First-principles data

At the GGA-PBEsol level, the (11-20) face of trigonal cadmium germanium nitride (P3m1) (8.2 Å thick film) shows an EA of 4.9 eV.

At the DFT-LDA level, a neutral Mg-on-Sc antisite in CsCl-type MgSc (32-site supercell) shows a density of states within about 0.4 eV of the Fermi energy of 1.067 states/eV per atom.

According to SevenNet-l3i5 (machine-learned potential), monoclinic HfTiGe$_{2}$Si$_{2}$ (C2) has a Voigt–Reuss–Hill shear modulus of 64.37 GPa and an aggregate Young's modulus Y (VRH) of 161.2 GPa.

According to PET-MAD-S 1.6 (machine-learned potential), cubic Na$_{4}$BrF$_{3}$ (Pm-3m) has a V/N of 17 Å³/atom.